DFT results

NiIrO4 (Cmmm, no. 65); PBEsol+DMFT at 600 K; magnetic ions' share of the states at the poorer edge of the gap by DMFT, taken as 0 if there is no gap or a wide band sets it: 0.00 %